Computed values

1. single platinum adatom on aluminum (111) subjected to 1.5% in-plane biaxial compression: r2SCAN+rVV10 nearest-neighbor Al distance at the saddle point of the minimum-barrier hop 2.33 Å, adatom height at the transition state of the easiest hop, relative to the clean surface's outermost atom 1.54 Å, magnitude of the adatom's Hirshfeld spin moment at the transition state of the lowest-barrier hop 0.00 Bohr magnetons